Simulation summary

According to transition-state theory on r2SCAN+rVV10 (no better than guessing on published processes), the initial uptake of bis(cyclopentadienyl)dimethylhafnium with no inhibitor on bare Cu(111) versus hydroxylated monoclinic ZrO2(-111), with 4.5 bridging OH per nm² (precursor at 10 Pa) (remark: this method missed its lab check on sticking probabilities; first steps on ideal surfaces, not a film's selectivity; the limits are for a further step that takes 1 s or no time; this approach missed its lab check on selectivity; uptake on Cu(111) may be too high) has a lower bound on the base-10 logarithm of the uptake rate on Cu(111) relative to ZrO$_{2}$ at 150 °C of -7.4, a lower bound on the base-10 logarithm of the uptake rate on Cu(111) relative to ZrO$_{2}$ at 250 °C of -8.1, a lower bound on the base-10 logarithm of the uptake rate on Cu(111) relative to ZrO$_{2}$ at 350 °C of -6.9, an upper limit of the log10 uptake-rate ratio Cu(111)/ZrO$_{2}$ at 150 °C of -2.6, an upper limit of the log10 uptake-rate ratio Cu(111)/ZrO$_{2}$ at 250 °C of -2.9 and an upper limit of the log10 uptake-rate ratio Cu(111)/ZrO$_{2}$ at 350 °C of -2.6.